{"compound": "hexagonal Mo3Sn", "space_group": "P6_3/mmc", "method": "PW91", "average DOS within approximately ±0.2 eV of the Fermi level [states/eV per atom]": 0.644}
{"compound": "orthorhombic ordered Ta1.5Nb0.5O5", "space_group": "Amm2", "system": "nitrogen substituting for oxygen (site 3 of 6), substitution level 1/20", "method": "DFT-LDA", "remark": "doubtful: it includes the strain energy of another functional's geometry", "energy of substitution [eV]": 4.98}